DFT results

MgO [Fm-3m], Ti on Mg's site next to a vacancy of Mg, charge -2, spin 1, about C2v symmetry by hybrid DFT (HSE06) => net unpaired spin on all magnesium atoms combined 0.07 electrons, net unpaired spin on all oxygen atoms combined 0.25 electrons, net unpaired spin on all titanium atoms combined 1.68 electrons